First-principles data

Formula	Space group	Case	Functional	Remark	Result
protolytic elimination of HCl from AlHCl2 + H2 to form AlH2Cl in the gas phase	-	-	PW6B95-D3(BJ)//ωB97X-D3(BJ)	the same calculation in ωB97M-V missed its lab check on activation energies; the saddle lies below the separated products	activation enthalpy at 298 K relative to the separated reactants on the singlet surface 135.3 kJ mol⁻¹
Ru substituting for Ti at the coincidence interface of C54 TiSi2(001) with Si-terminated 3C-SiC(111)	-	substituting for Ti 0.8 Å from the interface plane, one solute atom per 0.59 nm², matched at 3:7 surface cells, rotated by 10.7°, SiC strained by 1.6% and 1%, with a the shortest axis and c the longest	r2SCAN meta-GGA	not checked against measurements; an idealized interface, with no sites tried inside the SiC	energy change on moving the solute from a substitutional site in bulk TiSi2 to the segregation site 0.28 eV
an isolated pair of neutral Lu and Ta atoms	-	lowest electronic state found, head-on collision, by centre-of-mass energy	scalar-relativistic Hartree-Fock	not checked against measurements; lacks spin-orbit coupling, which matters here	minimum interatomic separation R_min in a collision at 1 eV 2.192 angstrom; minimum interatomic separation R_min in a collision at 3 eV 2.021 angstrom; minimum interatomic separation R_min in a collision at 10 eV 1.749 angstrom; minimum interatomic separation R_min in a collision at 30 eV 1.483 angstrom; minimum interatomic separation R_min in a collision at 100 eV 1.203 angstrom
tetragonal (P42/nmc) ZrO2 co-doped with 6.25 at.% Mg and 12.5 at.% Ta (cation basis)	-	stress-free, one quasi-random Zr26Ta4Mg2O64 cell	HSE06 on r2SCAN+rVV10 geometries	not checked against measurements	shift of the highest occupied level from its position in the polar Pca2_1 phase, using anion alignment -0.20 eV; CBO with respect to the polar Pca21 phase, aligned at the anions -0.05 eV
hexagonal ZrB2 (zirconium boride)	P6/mmm	rhenium diffusion via vacancies, on Zr's site, paired with a vacancy of Zr	r2SCAN meta-GGA	not checked against measurements; activation energies built on it missed their lab check	Em in the (001) plane 5.70 eV; upper limit on the migration energy for diffusion in all three dimensions 8.39 eV; highest saddle-point energy for solute jumps, relative to the most stable solute–vacancy pair 5.70 eV
amorphous In-Ga-Zn oxide (In:Ga:Zn = 2:3:1)	-	12 Zn atoms, defect-free, quenched sample 3	r2SCAN with semicore states	such values missed their lab check; a learned potential made the glass	mean absolute C_Q(⁶⁷Zn) (all sites) 23.5 MHz; mean absolute value of C_Q (e²qQ/h) for ⁶⁷Zn in the 6 ZnO4 polyhedra 22.7 MHz; mean absolute value of C_Q (e²qQ/h) for ⁶⁷Zn in the 5 ZnO5 polyhedra 19.1 MHz
amorphous In2O3	-	O atom (bonded to 4 In at 2.12 to 2.55 Å), defect-free, quenched sample 5	LAK on r2SCAN geometries	such values missed their lab check; a learned potential made the glass	oxygen-17 quadrupolar coupling C_Q -1.61 MHz
elementary step HI* → H* + I* on O/Ru(0001) (O precoverage 11.8 nm⁻²)	-	1.02 nm² cell	optB88-vdW//rev-vdW-DF2	not checked against measurements	reaction energy for separately adsorbed reactants and products -0.65 eV
HfZrO4 (hafnium zirconate)	Pc	fluorine incorporated on the oxygen sublattice, on the O site with 1 Hf + 2 Zr neighbours at a mean 2.11 Å, net spin 1 μB at charge 0 and 0 μB at charge -1	HSE06 hybrid DFT	a lower electronic state was found; the host also self-traps holes; such values missed their lab check	photoluminescence linewidth at 0 K for recombination of a valence-band hole with the defect in charge state -1 0.49 eV
reaction Al(N(CH3)2)(Cp)* → Al(Cp)* + N(CH3)2* on Al/Cu-terminated θ-CuAl2(101)	-	-	r2SCAN+rVV10//rev-vdW-DF2	the same calculation in rev-vdW-DF2 missed its lab check	ETS − EIS, with the adsorbed reactant as initial state 0.40 eV
amorphous In-Ga-Zn oxide (In:Ga:Zn = 3:1:2)	-	Zn atom (bonded to 4 O; 3.00 Å from the defect) at an O vacancy with one H 2.3 Å away (charge -1; as H on metal; the missing O was bonded to 3 In and 1 Ga; the metals nearest to the vacant site are Ga at 1.8 Å, In at 2.1 Å, In at 2.3 Å, In at 2.7 Å and Zn at 3.0 Å)	r2SCAN meta-GGA	not checked against measurements; a learned potential made the glass; the structure isn't a minimum in HSE06; it may ionize in a larger cell; metals trap two of the electrons, and in HSE06 such forms are almost never as stable as charge +1; without the cell's charged background, about 0.2 eV higher per unit of positive charge; with the core hole its sign may differ	initial-state contribution to the Zn 1s binding energy shift from the average over Zn atoms in the defect-free film 0.16 eV; Zn 1s BE shift (initial state only, same atom, defective minus pristine) 0.01 eV
rutile GeO2	P42/mnm	Ga on Ge's site, net spin 1 μB at charge 0 and 0 μB at charge -1	HSE06 hybrid DFT	-	ε(0/-1) − Ev 0.24 eV; Ec − ε(0/-1) 3.53 eV
monoclinic gallium sesquioxide	-	pair made of zinc incorporated on the gallium sublattice and titanium incorporated on the gallium sublattice, in its lowest form at each charge	DD-r2SCAN	the supercell may bias an open shell's anisotropy; not checked against measurements	P_min (q = +1, EF at VBM), lowest principal value of the elastic dipole tensor Pij (P > 0 for expansion) 5.0 eV; elastic dipole tensor, middle principal component, q = +1, EF at VBM, positive if the defect expands the lattice 5.7 eV; largest principal elastic dipole component, q = +1, Fermi level referenced to and set at the VBM (positive sign for lattice dilation) 8.2 eV
amorphous InGaZnO4 of low density (5.24 g/cm³)	-	O atom (bonded to 4 In; 3.48 Å from the defect) at an O vacancy with one H 2.6 Å away (charge -1; as H on metal; the missing O was bonded to 2 In and 2 Zn; the metals nearest to the vacant site are In at 1.6 Å, In at 2.0 Å, Zn at 2.2 Å, Zn at 2.3 Å and Ga at 3.4 Å)	r2SCAN meta-GGA	such values missed their lab check; a learned potential made the glass; metals trap two of the electrons, and in HSE06 such forms are almost never as stable as charge +1	oxygen-17 quadrupolar coupling C_Q -2.54 MHz; ηQ 0.53
polar o-phase (Pca21) HfO2 (100) film with 6 layers of metal ions and vacuum on both sides	-	polar axis c, 1×2 cell, bare, doped with 1 Al for Hf and 1 F for O per 51 Å² cell, dopants in the outermost cation layer	one-shot HSE06 on r2SCAN+rVV10 orbitals and geometries	not checked against measurements	solution energy per Al, taking up corundum and HF and giving off monoclinic HfO2 and H2O -1.615 eV per Al
diffusion of the pair of substitutional Co and a vacancy on Al sites along the Σ3 (111)[1-10] symmetric tilt grain boundary in CsCl-type RhAl	-	-	DFT (PBEsol)	not checked against measurements	energy barrier to migration along [1-10] 2.07 eV; energy barrier to migration along [11-2] 2.07 eV; migration barrier along the easiest direction, referenced to bulk -0.68 eV; migration barrier in the easiest direction minus the bulk's, plus the segregation energy -1.76 eV
a free-standing (001) film of 6 cation layers cut from polar orthorhombic (Pca21) ZrO2	-	polar axis c, 1×2 cell, with 2 × (OH⁻ added on the positive face and H⁺ added on the negative face), doped with 1 Sn for Zr per 53 Å² cell, dopants in the outermost cation layer at the polarization's positive face	r2SCAN+rVV10	not checked against measurements	average effective coordination number of Sn 4.9; mean tin bond length ⟨d⟩ 2.023 angstrom; average Bader effective charge of Sn 2.44 e; average change in host bond vectors far from the dopant sites 0.00 angstrom
cubic yttrium sesquioxide	Ia-3	pair made of the oxygen self-interstitial and hafnium incorporated on the yttrium sublattice, in its lowest form at each charge	r2SCAN meta-GGA	the supercell may bias an open shell's anisotropy; unreliable, as a carrier is only weakly bound; not checked against measurements	lowest (most negative or least positive) strain derivative of the formation energy among defect orientations, (001) biaxial tension, charge state -2, Fermi level at the valence band maximum -34 meV/%; maximum dE_f/dε over defect orientations for biaxial tensile strain in the (001) plane, q = -2, EF at the VBM -31 meV/%; strain sensitivity of the defect formation energy under [110] uniaxial tensile stress, signed minimum over orientations (q = -2, Fermi level at VBM) -31 meV/%; max. dE_f/dε over orientations (uniaxial stress ∥ [110], tensile ε > 0, q = -2, EF = E_VBM) 3 meV/%
4H-SiC	P63mc	Sc on Si's site next to vanadium (V, which isn't a vacancy) on Si's site, on the quasi-cubic site of Si and the quasi-cubic site of Si, net spin 0 μB at charge 0 and 1 μB at charge -1, in a metastable form at charge 0	DD-r2SCAN	such values missed their lab check	FWHM at 0 K of the luminescence from electron capture by a centre of charge 0 0.42 eV; photoluminescence linewidth at 0 K for recombination of a valence-band hole with the defect in charge state -1 0.42 eV
beta-trisilicon tetranitride	-	pair made of a missing nitrogen atom and oxygen incorporated on the nitrogen sublattice, on the N site with 3 Si neighbours at a mean 1.73 Å and the N site with 3 Si neighbours at a mean 1.74 Å, net spin 0 μB at charge 0 and 1 μB at charge -1, in a metastable form at charge -1	r2SCAN meta-GGA	from an extrapolated curve; such barriers missed their lab check, and real ones can be far lower	classical barrier for electron capture at charge state 0 (configuration-coordinate diagram) 0.03 eV; Eb,p (classical, CC diagram, q = -1 before capture) 2.28 eV
orthorhombic NiSi (nickel monosilicide)	Pnma	defect complex of Al_Si with off-centre C_Ni, MnP type structure, 96-site supercell, 4.11 Å apart, on lattice sites 4.09 Å apart, sharing 1 host neighbour, C beside 4 Si and 1 Ni	r2SCAN meta-GGA	not checked against measurements; may include binding to the vacancy beside C; the interaction reaches far, so further shells and periodic images may matter	binding energy of the complex (positive if association is favoured) 0.080 eV
regular Al-O bond near the Al2O3/4H-SiC(0001) interface	-	1.3 Å into the amorphous Al2O3 from interface 1, the Si face, (0001), of 4H-SiC against Al2O3, total charge 0, reaction: Al-O + H2 → Al-H + H-O	r2SCAN + transition-state theory with a kT/h prefactor	one path at one site in one model; the bonds that change differ from those named; not checked against measurements	log10 of the zero-point-energy-corrected forward reaction frequency in Hz (s⁻¹) at 125 °C -1.4; log10 of the zero-point-energy-corrected forward reaction frequency in Hz (s⁻¹) at 400 °C 4.7; log10 of the backward rate constant in s⁻¹, including ZPE correction, at 125 °C 10.5; log10 of the backward rate constant in s⁻¹, including ZPE correction, at 400 °C 11.7
carbon-doped GaP (F-43m) with a dopant concentration of 3.9×10²⁰ atoms/cm³ (1.56% of the gallium replaced)	-	periodic array of neutral dopants, at the undoped r2SCAN lattice, no spin-orbit coupling	TASK on r2SCAN geometries	not checked against measurements	calculated Eg(doped) − Eg(undoped), taken between host-like band edges -0.064 eV
interstitial H near the a-La2O3/a-HfO2 interface	-	0.7 Å into the amorphous La2O3 from interface 1, bonded to 1 O at charge +1, bonded to 1 Hf + 2 La at charge -1	HISS	one site in one model; shallow levels aren't counted; its depth differs with its charge	energetically favored charge state with the Fermi level at the top of the valence band of amorphous La2O3 1 e; equilibrium charge state at EF = EC in a-La2O3 -1 e
low-cristobalite SiO2(101) (single-silanol coverage: 4.9 nm⁻²)	-	band of the O-H stretch of hydrogen-bonded OH bonded to Si (the higher in wavenumber of 2 such; one mode per cell) at the reacting site before the step Ge-O-H* + HfCl4 → Ge-O-HfCl3* + HCl (earlier: GeCl4 binds at O-H and loses Cl as HCl, then H2O replaces the grafted group's Cl with OH, releasing HCl (three times)), 1.6 nm² cell	DFT (PBEsol)	such values missed their lab check in r2SCAN+rVV10	harmonic frequency 3318 cm⁻¹
pristine (10-10)-oriented slab of wurtzite-phase ZnO	-	O atom (in ClMoO2; bonded to Mo, and to Zn of the surface) of reacted MoO2Cl2 (split into ClMoO2 (on O and Zn) and Cl (on Zn)), coverage 0.75 per nm²	HSE06 ΔSCF on r2SCAN+rVV10 geometries	its lab check passed, but had no case like this; other products may be lower	EB(O 1s) (adsorbate-free surface E_vac = 0, calibrated to one experimental line) 535.59 eV; O 1s binding energy shift relative to the substrate peak 0.21 eV
amorphous In-Ga oxide (In:Ga = 3:1)	-	O atom (of a hydroxyl; neighbours Ga at 1.95 Å (which has 3 O), In at 2.16 Å (5 O); H at 1.015 Å; 1.02 Å from the defect) at interstitial H (charge -1; as a hydroxyl; nearest metals Ga at 2.3 Å, In at 2.4 Å, Ga at 2.6 Å, In at 2.6 Å and In at 3.4 Å)	HSE06 ΔSCF on r2SCAN geometries	a learned potential made the glass; it may ionize in a larger cell; metals trap two of the electrons, and in HSE06 such forms are almost never as stable as charge +1; without the cell's charged background, about 0.2 eV higher per unit of positive charge	ΔBE(O 1s) relative to the O mean in the defect-free film 0.32 eV
the reaction Rh(acac)(cod)* → Rh(CH3C(O)CHC(CH2)O)(cod)* + H* on Rh(111) precovered with 7.6 O per nm²	-	1.57 nm² cell, acac: acetylacetonate, cod: 1,5-cyclooctadiene	rev-vdW-DF2	this method missed its lab check on clean surfaces' barriers; the layer has a lower arrangement that the search missed; the layer rearranges into a higher form than its reference, and a lower one may exist; the search may have missed a lower arrangement of the layer	change in transition-state energy from the clean surface, with both energies relative to the gas 1.38 eV
amorphous phase of In-Ga-Zn-O with 3:2:1 cation stoichiometry	-	O atom (bonded to 1 Ga and 2 Zn; 2.83 Å from the defect) at an O vacancy holding one H (charge -1; as H on metal; the missing O was bonded to 2 In, 1 Ga and 1 Zn; nearest metals Ga at 1.6 Å, In at 2.1 Å, In at 2.2 Å, Zn at 2.9 Å and Zn at 3.0 Å)	HSE06 on r2SCAN geometries	such values missed their lab check; a learned potential made the glass; it may ionize in a larger cell; metals trap two of the electrons, and in HSE06 such forms are almost never as stable as charge +1	oxygen-17 quadrupolar coupling C_Q -3.61 MHz
Ni substituting for Si at the coincidence interface of tetragonal MoSi2(110) with Ti-terminated TiN(111)	-	one solute atom per 0.71 nm², matched at 4:9 surface cells, rotated by 0.1°, TiN strained by 0.9% and 0.6%	r2SCAN meta-GGA	not checked against measurements; an idealized interface, with no sites tried inside the TiN	energy change on moving the solute from a substitutional site in bulk MoSi2 to the most stable segregation site -0.74 eV
Al(CH3)3* → Al(CH3)2* + CH3* on Al3Ti(110) with Al termination and a N(CH3)2 precoverage of 3.6 per nm²	-	1.4 nm² cell	harmonic transition-state theory on RPBE//rev-vdW-DF2	an adsorbed state may be short-lived; it may split as it lands; the layer rearranges into a higher form than its reference, and a lower one may exist; the barrier may be far too high, as the top wasn't joined to the reactant; no saddle, as the path falls straight to the products; further bonds break past the saddle; the reactant is unbound in this method, so this means little	base-10 logarithm of the forward reaction rate constant in s⁻¹ at 200 °C -7.8; base-10 logarithm of the forward reaction rate constant in s⁻¹ at 300 °C -4.7; base-10 logarithm of the forward reaction rate constant in s⁻¹ at 400 °C -2.5
Al(CH3)2Cl + CH3SH → Al(CH3S)(CH3)Cl + CH4 TS (protolysis, gas phase)	-	singlet path	ωB97X-D3(BJ)	-	forming H–C bond length 1.53 angstrom; Mayer bond index for the forming H-C bond 0.28